First-principles data

- clean W(110) surface, surface W atom (bonded to H and 10 W; level with the adsorbate-free surface's top heavy atom; one of 2 alike) beside the adsorbed product of the step EtSH → SEt* + H* (EtSH dissociates at a bond to H), surface concentration Γ = 0.88 nm⁻²: r²SCAN+rVV10 (remark: the product may have lower forms) length of the W–H bond 1.92 Å, shortest W–W bond 2.68 Å, longest W–W bond 3.16 Å